DFT results

r2SCAN gives Fe4IrGa (P4/mmm) a real part of the relative permittivity at 633 nm of -1.1 and an imaginary part of the dielectric function at 633 nm of 24.
r2SCAN predicts that Ti5Ru4Zn (P4/mmm, no. 123) has a real part of the relative permittivity at 633 nm of 18 and an imaginary part of the dielectric function at 633 nm of 35.
r2SCAN gives Sc5Zn2Sb (I4/mcm, no. 140) a real part of the relative permittivity at 633 nm of -4.0 and an imaginary part of the dielectric function at 633 nm of 11.
r2SCAN gives Y5Hf3N8 (R-3m, no. 166) a real part of the relative permittivity at 633 nm of -2.2 and an imaginary part of the dielectric function at 633 nm of 0.73.
r²SCAN+rVV10 predicts that La4SnSbTe2 (P2/m) has a real part of the relative permittivity at 633 nm of 8.0 and an imaginary part of the dielectric function at 633 nm of 7.9.
r2SCAN gives Co4InSn6 (I-42m) a real part of the relative permittivity at 633 nm of 13 and an imaginary part of the dielectric function at 633 nm of 20.
r2SCAN gives La5Mg (P4/mmm, no. 123) a real part of the relative permittivity at 633 nm of -8.5 and an imaginary part of the dielectric function at 633 nm of 21.
r2SCAN predicts that Ca3Zn2In9 (Immm, no. 71) has a real part of the relative permittivity at 633 nm of -10 and an imaginary part of the dielectric function at 633 nm of 28.
r2SCAN gives Y2NiGa2 (C2/m, no. 12) a real part of the relative permittivity at 633 nm of -2.9 and an imaginary part of the dielectric function at 633 nm of 14.
r2SCAN gives Sc2Cu2Zn3 (C2/m, no. 12) a real part of the relative permittivity at 633 nm of -7.4 and an imaginary part of the dielectric function at 633 nm of 16.
r2SCAN gives Sc3CuSi3 (C2/m, no. 12) a real part of the relative permittivity at 633 nm of 7.9 and an imaginary part of the dielectric function at 633 nm of 17.
r²SCAN+rVV10 predicts that La4GeTeS2 (P2/m, no. 10) has a real part of the relative permittivity at 633 nm of 2.5 and an imaginary part of the dielectric function at 633 nm of 6.2.
r2SCAN predicts that Co2Ni5Cu (Immm, no. 71) has a real part of the relative permittivity at 633 nm of -14 and an imaginary part of the dielectric function at 633 nm of 25.
r2SCAN gives Cu8Ga (I4/mmm, no. 139) a real part of the relative permittivity at 633 nm of -13 and an imaginary part of the dielectric function at 633 nm of 5.0.
r2SCAN gives Nb2AuN (Cmcm) a real part of the relative permittivity at 633 nm of 0.48 and an imaginary part of the dielectric function at 633 nm of 28.
r2SCAN gives CaLaNi2Ge4 (Amm2) a real part of the relative permittivity at 633 nm of 1.6 and an imaginary part of the dielectric function at 633 nm of 13.